DFT results

With ωB97M-V//ωB97X-D3(BJ), we obtain for gas-phase OH elimination from IrF3(OH)⁻ yielding IrF3⁻ (remark: not checked against measurements; a ground state's spin is unsure) a dissociation energy at 0 K of 4.10 eV.
With ωB97M-V//ωB97X-D3(BJ), we obtain for MoO2Cl⁺ formation from gaseous MoO2Cl2⁺ by neutral loss of Cl (remark: not checked against measurements) a dissociation energy at 0 K of 1.87 eV.
Calculations on the gas-phase dissociation RhCp(OH2)⁻ (in loosely held pieces) → Rh(OH2) + Cp⁻ with ωB97M-V//ωB97X-D3(BJ) (remark: not checked against measurements; a ground state's spin is unsure) yield a dissociation energy at 0 K of 1.85 eV.
Calculations on the unimolecular decomposition SbF2⁻ → F + SbF⁻ in vacuum with ωB97M-V//ωB97X-D3(BJ) (remark: not checked against measurements) yield a dissociation energy at 0 K of 4.60 eV.
With ωB97M-V//ωB97X-D3(BJ), we obtain for the gas-phase dissociation GaMe2F⁻ → GaMeF + CH3⁻ (remark: not checked against measurements) a dissociation energy at 0 K of 3.31 eV.
With ωB97M-V//ωB97X-D3(BJ), we obtain for ZrOI2⁻(g) → ZrI2(g) + O⁻(g) (remark: not checked against measurements) a dissociation energy at 0 K of 8.40 eV.
With ωB97M-V//ωB97X-D3(BJ), we obtain for the gas-phase dissociation SbCl2(OMe)⁺ → SbCl2 + OCH3⁺ (rearranged) (remark: not checked against measurements) a dissociation energy at 0 K of 0.40 eV.
With ωB97M-V//ωB97X-D3(BJ), we obtain for SiHFBr⁺ formation from gaseous SiHFBrI⁺ by neutral loss of I (remark: not checked against measurements) a dissociation energy at 0 K of 1.14 eV.